Cu3 K1 Te2 in C2/m by r2SCAN meta-GGA -> field gradient Vzz (K) -0.83 ×10²¹ V/m², field gradient's asymmetry (K) 0.32, quadrupole coupling size (K) 1.22 MHz, highest NQR line (K) 0.618 MHz
C6H14N4O2 in C2/c by r2SCAN+rVV10 -> formation energy -0.39 eV/atom
F8 Pb1 Sr2 in Cm by r2SCAN+SOC -> valence spin splitting 1 meV, conduction spin splitting 0.00 meV
Zr in R-3m by r2SCAN meta-GGA -> formation energy 0.04 eV/atom
Cl10 K4 O1 Ru2 in I4/mmm by r2SCAN+rVV10 -> elastic constant (C11) 35.0 GPa, elastic constant (C12) 9.6 GPa, elastic constant (C13) 15.2 GPa, elastic constant (C33) 40.1 GPa, elastic constant (C44) 14.3 GPa, elastic constant (C66) 9.0 GPa
Co1 Ge2 Ir1 Ta2 in Pm by r2SCAN meta-GGA -> energy above hull 29 meV/atom, cohesive energy 6.48 eV/atom, density 12.69 g/cm³, formation energy with spin-orbit coupling -0.560 eV/atom
Mn1 Mo1 O4 in Cmcm by r2SCAN+U -> mean Bader charge (Mn) 1.63 e, mean Bader charge (Mo) 2.75 e, mean Bader charge (O) -1.10 e
C8H7O2RbTe in P21/c by r2SCAN+rVV10 -> electrons per atom (filled shells, O 2p) 4.4, band centre from the valence band top (filled shells, O 2p) -5.35 eV, electrons per atom (filled shells, Te 5s) 1.8, band centre from the valence band top (filled shells, Te 5s) -9.47 eV, electrons per atom (filled shells, Te 5p) 4.5, band centre from the valence band top (filled shells, Te 5p) -0.83 eV
Cl8 Cs1 Pu2 in P4/mmm by r2SCAN+rVV10 -> formation energy -2.28 eV/atom
Ce1 K1 Li1 O3 in P21/m by r2SCAN meta-GGA -> hole mass (along [101]) 4.7 m_e, hole mass (along b) 5.9 m_e, hole mass (along [10−1]) 34 m_e
Br8 Cs3 Li1 Mg2 in P-3m1 by HSE06 hybrid DFT -> calculated least direct gap 5.52 eV, calculated band gap with spin-orbit coupling 5.43 eV
Cl1 Fe24 K6 Li1 S26 in Pmm2 by r2SCAN meta-GGA -> calculated band gap 0.11 eV
Pt12 Sc3 Ti1 in P4/mmm by r2SCAN meta-GGA -> unscreened plasma energy of free electrons 4.00 eV, least unscreened plasma energy over polarisations 3.76 eV, lowest plasmon 11.61 eV, sunlight absorbed by an opaque piece 42 %, daylight through a 10 nm film 11 %, width of hyperbolic range 0.00 eV
Cd2 Te3 Zn1 in Cc by r2SCAN+rVV10 -> bulk modulus 46 GPa
In2 Mg3 Sc3 in Pm by r2SCAN meta-GGA -> plasma frequency 2.83 eV, rms Fermi velocity 3.30 ×10⁵ m/s, resistivity times mean free path 23.3 ×10⁻¹⁶ Ω m², lowest plasma frequency 2.54 eV, highest plasma frequency 3.27 eV, resistivity times mean free path along best axis 19.9 ×10⁻¹⁶ Ω m²
Ca3 Ga1 In2 Mg3 in P-62m by r2SCAN meta-GGA -> permittivity at 633 nm (ε1) -10, permittivity at 633 nm (ε2) 18
Al1 Ba2 Ge2 Li1 in Ibam by r2SCAN meta-GGA -> absorption of a small sphere in water (400 to 700 nm) 11 μm²/μm³, absorption of a small sphere in water (700 to 1350 nm) 2.5 μm²/μm³
Ca2 Ga1 Pd2 in Immm by r2SCAN meta-GGA -> unscreened plasma energy of free electrons 4.49 eV, least unscreened plasma energy over polarisations 2.64 eV, lowest plasmon 7.38 eV, plasmonic quality −ε1/ε2 at 633 nm 0.65, sunlight absorbed by an opaque piece 36 %, daylight through a 10 nm film 44 %
Gd2GaSbO7 in Imma by r2SCAN meta-GGA -> magnetic moment 0.00 μB/atom
Cu1 Hf3 Pd12 in P4/mmm by r2SCAN meta-GGA -> calculated band gap 0.00 eV
Cu1 Fr5 O2 Se1 in P4/mmm by r2SCAN+rVV10 shifted to the HSE06 gap -> calculated onset above band gap 1.49 eV, onset of direct absorption at 10 per μm 3.49 eV, direct absorption at 589 nm 0.044 per μm, efficiency of an ideal solar cell 0.5 μm thick by direct absorption 4.4 %
Ca1 Ir2 Nb2 in I4/mmm by r2SCAN meta-GGA -> elastic constant (C11) 243 GPa, elastic constant (C12) 126 GPa, elastic constant (C13) 116 GPa, elastic constant (C33) 217 GPa, elastic constant (C44) 46.1 GPa, elastic constant (C66) 68.4 GPa
Ag1 Ga1 Ge1 Se4 in I-4 by HSE06 hybrid DFT -> calculated band gap 2.29 eV [experimental value: Ag1 Ga1 Ge1 Se4 (tetragonal): band gap = 2.27 eV]
Mo1 Rh3 Zn2 in P4/mmm by r2SCAN meta-GGA -> formation energy -0.36 eV/atom